{"formula": "rhombohedral ScV₂AlO₆", "sg": "R3", "xc": "r2SCAN", "lattice constant a [Å]": 5.041, "unit-cell parameter c [Å]": 13.68}
{"formula": "tetragonal BaWO₄", "case": "iridium on the tungsten site (Ir_W), 1/4 substitution", "xc": "HSE06", "remark": "doubtful: it includes the strain energy of another functional's geometry", "energy of substitution [eV]": 8.68}
{"formula": "SrGeV2O8", "sg": "P-3", "case": "neutral Ge-on-V antisite, 36-atom cell", "xc": "MS1", "total spin magnetic moment of the cell [μB]": 0.998, "maximum spin magnetic moment on a single atom [μB]": 0.523}
{"formula": "hexagonal CaLaPt₂Ni₆B₂", "sg": "P6/mmm", "xc": "HSE06", "average DOS within approximately ±0.4 eV of the Fermi level [states/eV per atom]": 0.229}